DFT results

Calculations on HfO5W (space group I4mm, no. 107) with PBE yield a formation energy per atom of -2.63 eV/atom.
Calculations on ordered Sn0.25Ge0.75 (space group P-4m2, no. 115) (ordered variant in Pmm2) with LDA (remark: doubtful: it includes the strain energy of another functional's geometry) yield an energy difference ΔE with respect to the P-4m2 ordered configuration of -0.066 meV atom⁻¹.